DFT results

formula & space group & method & calculated smallest valence-to-conduction band gap at the same k-point [eV] \\
\hline
GaAl4P2As3 & I-4m2, tetragonal & HSE06 & 2.245 \\
potassium vanadium chloride KVCl6 & F-43m, cubic & r2SCAN & 0.946 \\